Calculated properties

Calculations on In5SnO8 [F-43m] with r2SCAN+rVV10 yield a magnetic moment of 0.00 μ_B/atom.
With r²SCAN, we obtain for Ru2Ir3 [R-3m] a magnetic moment of 0.00 μ_B/atom.
Calculations on Lu2Sc2C3 [I213] with r²SCAN yield a magnetic moment of 0.00 μ_B/atom.
Calculations on Mg2NiO3 [P63/mmc] with r2SCAN+U yield a magnetic moment of 0.00 μ_B/atom.